Computed values

With optB86b-vdW, we obtain for a substitutional Os impurity at the Ru site (Os_Ru) in FeSi-type RuGe (1 in 16) (remark: doubtful: it includes the strain energy of another functional's geometry) a ΔE_sub of 0.69 eV.
With PET-OMat-S (machine-learned potential), we obtain for Se substituting for S in Ag2HgGeSTe3 (Cm) (1 in 4) a ΔE_sub of 0.00 eV.
Calculations on a substitutional S impurity at the N site (S_N) in V₄CP₂N (P3̄m1) (1 in 4) with r2SCAN yield a ΔE_sub of 1.22 eV.
Calculations on a substitutional As impurity at the Te site (As_Te) in ordered GeSe₀.₅Te₀.₅ (R3m) (1 in 7) with HSE06 (remark: doubtful: it includes the strain energy of another functional's geometry) yield a ΔE_sub of 0.61 eV.
Calculations on a substitutional Sc impurity at the In site (Sc_In) (site 2 of 2) in ordered In₀.₆Ga₀.₄N (I4̄m2) (1 in 15) with PBEsol yield a ΔE_sub of -3.38 eV.
With SevenNet-0 (machine-learned potential), we obtain for S substituting for P (site 2 of 2) in Ga6P5As (P31m) (1 in 15) a ΔE_sub of -0.26 eV.
Calculations on In substituting for Mg (site 1 of 3) in Mg3Cd3S4Te2 (Cm) (1 in 9) with MS-B86bl (remark: doubtful: it includes the strain energy of another functional's geometry) yield a ΔE_sub of 2.53 eV.
With PET-MAD-S 1.6 (machine-learned potential), we obtain for a substitutional Pb impurity at the K site (Pb_K) in rhombohedral potassium niobium oxide (1 in 7) a ΔE_sub of 2.19 eV.